Within r2SCAN+rVV10, the band of the bend of OH bonded to Si (mixed with the Si-O stretch of OH bonded to Si; motion of the slab's own bonds; 2 modes per cell) at the reacting site after the step O-Hf(C5H5)(NMe2)2* → O-HfH(C5H5)(NMe2)* + MeN=CH2 (earlier: HfCp(NMe2)3 binds at O-H and loses NMe2 as HNMe2) on low-cristobalite SiO$_{2}$(101) (single-silanol coverage: 4.9 nm⁻²) (1.6 nm² cell) (remark: such values missed their lab check in r2SCAN+rVV10; the product may have lower forms) is found to have an intensity-weighted band center in the harmonic approximation of 996 1/cm and a vibrational wavenumber in the harmonic approximation with hydrogen exchanged for deuterium of 859 1/cm.
The band of the bend of H bonded to two Si (mixed with the bend of SiH bonded to two Si; the higher in wavenumber of 2 such; one mode per cell) at the reacting site after the step H* + H* → H2(g) (with both atoms from the first of two neighbouring top atoms that aren't dimerised (SiH-H and SiH-H); each site atom also has an outer H) on hydrogen-covered 2×1 silicon (001) surface (2.4 nm² cell) was studied in rev-vdW-DF2 (remark: the product may have lower forms), where its harmonic vibrational wavenumber ν̃ equals 792 1/cm.